| Formula | System | Functional | Remark | Transition-state energy relative to the separately adsorbed products [eV] |
|---|---|---|---|---|
| splitting of HCOOH* into HCO* and OH* on the (10-15) face of ruthenium with preadsorbed oxygen at 8.9 × 10¹⁴ cm⁻² | 1.35 nm² cell | r²SCAN+rVV10//rev-vdW-DF2 | the same calculation in rev-vdW-DF2 missed its lab check on clean surfaces' barriers; the layer rearranges into a higher form than its reference, and a lower one may exist; the barrier may be too high, as the path starts above the reactants' lowest state; the search may have missed a lower arrangement of the layer | 1.07 |